Within r²SCAN+rVV10, a neutral Pd antisite on the Se site in a sheet of PdSeO3 (simulation box of 40 atoms) (remark: doubtful) is found to have an electron affinity of 4.67 eV.

ordered Ga0.5Al0.5BP2(010) surface [Cm] (5.2 Å thick) was studied in DFT (r2SCAN), where its electron affinity equals 5.54 eV.

Within DFT-PBEsol, ordered In0.5Ga0.5P0.5Sb0.5(11-20) surface [P3m1] (6.3 Å thick) is found to have an electron affinity of 4.69 eV.

The (11-20) surface of In4P3As [P3m1] (6.3 Å film) was studied in r²SCAN+D3(BJ)-ATM, where its electron affinity equals 4.13 eV.

Within hybrid DFT (HSE06), Cu2GaAsSe4(100) surface [I-42m] (5.7 Å thick) is found to have an electron affinity of 5.84 eV.

Within N12, a freestanding sheet of TeAsCl (remark: doubtful) is found to have an electron affinity of 3.28 eV.

LiBeAs(11-20) surface [P6_3mc] (9.6 Å thick) was studied in HISS, where its electron affinity equals 2.99 eV.

Within DFT (r2SCAN), a neutral missing S atom (site 2 of 2) in a sheet of ZrS2Br2 (simulation box of 30 atoms) (remark: doubtful) is found to have an electron affinity of 4.53 eV.